{"compound": "a free-standing (110) film of 6 cation layers cut from tetragonal (P42/nmc) HfO2", "system": "indexed on a 3.6 × 3.6 × 5.2 Å cell, with 2 × (O added as a peroxide) on each face per 26 Å² cell", "method": "r2SCAN+rVV10", "remark": "not checked against measurements", "surface stress along the 5.04 Å cell edge (tensile positive) [N/m]": 8.24, "diagonal component of the surface stress tensor perpendicular to the 5.04 Å lattice vector (tension taken as positive) [N/m]": 8.94, "unsigned shear surface stress along the cell's 5.04 Å side [N/m]": 0.01}
{"compound": "polar orthorhombic (Pca21) ZrO2 with Si on 6.25% of the cation sites", "system": "clamped to the polar phase's (111) plane at +1% biaxial strain, in its own lowest orientation, one quasi-random Zr30Si2O64 cell", "method": "r2SCAN+rVV10", "remark": "the best-oriented polar phase is strongly distorted", "volume/cation [Å³]": 34.07, "half the trace of the in-plane stress tensor (tensile positive) [GPa]": 1.3}
{"compound": "BPSG with an atomic ratio B:P:Si = 3:2:14 (modeled as Si28B6P4O75)", "system": "reaction Si-O + NH3 → Si-NH2 + H-O of one molecule with one Si-O bond, mean value for 3 representative bonds", "method": "PBE0-D3(BJ) on r2SCAN+rVV10 geometries", "remark": "barely checked against measurements; the glass is a bond-switching model; probably about 0.2 eV too low, to judge by coupled cluster on molecules; at some sites a higher saddle may lie on the way; at some sites it includes the molecule's move from another atom, where it may react more easily", "energy barrier relative to the most stable pre-reaction complex at the bond [eV]": 2.36}
{"compound": "gas-phase dissociative ionization e⁻ + SiCpF2 → SiF2⁺ + Cp + 2 e⁻", "method": "ωB97M-V//ωB97X-D3(BJ)", "remark": "not checked against measurements", "E_th (thermochemical, 0 K) [eV]": 11.61}